{"formula": "reaction In(SiH3)(g) → In(g) + SiH3(g)", "xc": "CCSD(T)//ωB97X-D3(BJ)", "remark": "not checked against measurements", "BDE at 0 K [eV]": 2.02}
{"formula": "the gas-phase insertion AlCl3 + SiH2 → Al(SiH2Cl)Cl2", "xc": "r²SCAN-D4//ωB97X-D3(BJ)", "enthalpy change of the reaction at 298 K [kJ/mol]": -188.6}